Simulation summary

a-InGaZnO₄ cooled at a rate of 270 × 10¹² K/s, O atom (bonded to 1 In and 2 Ga; to 2 In and 2 Ga without the defect; 2.71 Å from the defect) at an O vacancy holding one H (charge -1; as H on metal; the missing O was bonded to 2 In and 2 Ga; nearest metals Ga at 2.1 Å, In at 2.4 Å, Ga at 2.4 Å, In at 2.8 Å and In at 3.2 Å) / DFT-r2SCAN (remark: not checked against measurements; a learned potential made the glass; it may ionize in a larger cell; metals trap two of the electrons, and in HSE06 such forms are almost never as stable as charge +1; includes a lasting rearrangement of the glass; without the cell's charged background, about 0.2 eV higher per unit of positive charge; with the core hole its sign may differ) / initial-state O 1s core-level binding energy shift relative to the O average in the defect-free film -0.48 eV / O 1s BE shift (initial state only, same atom, defective minus pristine) -0.62 eV